Calculated properties

Within PET-OMat-S (machine-learned potential), Zn7S2Se2Te3 (C2/m) is found to have a lowest optical phonon at the zone centre (negative if imaginary) of -83.32 cm⁻¹. Cd<sub>5</sub>SeTe<sub>4</sub> (I-4, #82) was studied in MACE-MPA-0 (machine-learned potential), where its lowest optical phonon at the zone centre (negative if imaginary) equals 40.59 cm⁻¹. Within MACE-MPA-0 (machine-learned potential), YIr<sub>2</sub>In (P6<sub>3</sub>/mmc, #194) is found to have a lowest optical phonon at the zone centre (negative if imaginary) of 61.07 cm⁻¹. ZnMoSe4 (P2/c) was studied in PET-OMAD-S (machine-learned potential), where its lowest optical phonon at the zone centre (negative if imaginary) equals 39.68 cm⁻¹.